Calculated properties

Formula, System, Functional, Remark, Lowest unoccupied level of the slab's upper half (relative to vacuum) [eV]
"a-Si3N4 with mixed NH2/NH termination (restructured, 0.9 NH2 groups/nm² exchanged for Br)", A = 1.16 nm² per surface cell, r²SCAN+rVV10, one patch of a glass that a learned potential made; the starting surface has a lower form, -1.00